Task: estimate the r²SCAN+rVV10 result for LiBaCeTe3 [Cmcm].
Answer: electron effective mass m* 0.63 m_e

Q: What does r²SCAN+U give for TlGaUBr6 [P-31c]?
A: The electron effective mass m* is 26.00 m_e.

Q: What does DFT (r2SCAN) give for K2BaPu3O12 [P-1]?
A: The electron effective mass m* is 9.30 m_e.

Q: What does r²SCAN+rVV10 give for C26H36N2O2 [P-1]?
A: The electron effective mass m* is 7.20 m_e.

Q: What does r²SCAN+U give for KTiF4 [Pnma]?
A: The electron effective mass m* is 29.00 m_e.

Q: What does r²SCAN+rVV10 give for C12H12N2O5S [P-1]?
A: The electron effective mass m* is 6.10 m_e.

Task: estimate the r²SCAN+rVV10 result for C16H14INO [P2_1].
Answer: electron effective mass m* 4.40 m_e

Task: estimate the r²SCAN+U result for kanonaite (MnAlSiO5).
Answer: electron effective mass m* 3.90 m_e

Task: estimate the r²SCAN+rVV10 result for ZnSiF6·6H2O [R-3].
Answer: electron effective mass m* 0.54 m_e

Task: estimate the r²SCAN+rVV10 result for Na2Ce2NpS6 [C2/m].
Answer: electron effective mass m* 19.00 m_e

Q: What does DFT (r2SCAN) give for CePH [P63/mmc]?
A: The electron effective mass m* is 2.00 m_e.

Q: What does DFT (r2SCAN) give for KGa(SeO3)2 [Pnma]?
A: The electron effective mass m* is 0.50 m_e.